## TiN(100) (clean surface), reaction Ru(tmm)(CO)3 → Ru(tmm)(CO)2* + CO* (Ru(tmm)(CO)3 = tricarbonyl(trimethylenemethane)ruthenium) at a full inhibitor layer of phenylphosphonic acid (bound by PhPO3H2 → PC6H6O3* + ½ H2; 4.5 per nm²), less one molecule per cell,, 1.78 nm² supercell
optB88-vdW//r2SCAN+rVV10 results
remark: not checked against measurements; a higher saddle may lie on the way; from a constrained structure, not a true saddle
apparent activation energy relative to the separated reactants: 2.05 eV
activation barrier relative to the adsorbed state: 2.78 eV
transition-state destabilization by the inhibitor (positive if raised), inhibited minus uninhibited surface at their respective best sites: 2.62 eV

## (2×2) oxygen-covered Ru(0001) surface (¼ ML in threefold hcp sites), reaction HfCl4 → HfCl3* + Cl* at a full inhibitor layer of (dimethylamino)trimethylsilane (bound by SiMe3(NMe2) → SiC3H9* + C2H6N*; 1.1 per nm²), less one molecule per cell,, 1.76 nm² supercell
optB88-vdW//r2SCAN+rVV10 results
remark: not checked against measurements
apparent activation energy relative to the separated reactants: -2.12 eV
activation barrier relative to the adsorbed state: 0.47 eV
transition-state destabilization by the inhibitor (positive if raised), inhibited minus uninhibited surface at their respective best sites: -0.22 eV
E(adsorbed products) − E(separated reactants): -2.33 eV

## monoclinic HfO₂(001) (aminated, bridging NH₂: 3.8 nm⁻², bridging OH: 3.8 nm⁻²), reaction O-H* + MoF6 → O-MoF5* + HF, 1.06 nm² supercell
HSE06-D3(BJ)//r2SCAN+rVV10 results
remark: r2SCAN+rVV10 missed its lab check on barriers; a lower path may exist; the slab has a lower form
apparent activation energy relative to the separated reactants: -0.50 eV
largest barrier from any local minimum along the path: 0.98 eV

## bare Cu(111), reaction [C6H5FN]* + HfCl4 → Cl* + [C6H5FN]HfCl3 at a full inhibitor layer of FC6H4NH2 (bound by FC6H4NH2 → C6H5NF* + ½ H2; 5.4 per nm²), less one molecule per cell,, 1.48 nm² cell
r2SCAN+rVV10 results
remark: not checked against measurements; a lower path may exist; from a constrained structure, not a true saddle; the top may be a constrained point on the way into the layer
apparent activation energy relative to the separated reactants: 0.71 eV